Calculated properties

compound & case & functional & remark & nearest-neighbor distance from the molecule's Cl to surface Ni [Å] & nearest-neighbor distance from the molecule's Hf to inhibitor H [Å] & nearest-neighbor distance from the molecule's Hf to inhibitor S [Å] & h(Hf) of the precursor above the uppermost heavy atom of the unperturbed layer [Å] & q$_{Bader}$ of the adsorbed molecule [e] \\
\hline
unpassivated (010)-oriented NiSi (Pnma axes, with b the smallest lattice constant) & HfCl4 adsorbed on a full inhibitor layer of butanethiol (bound by BuSH → C4H9S* + H*; 4.4 per nm²), less one molecule per cell,, 1.13 nm² surface unit cell & r²SCAN+rVV10 & the reference layer relaxed to a lower form; the slab has a lower form & 2.42 & 2.07 & 2.74 & -1.9 & -0.17 \\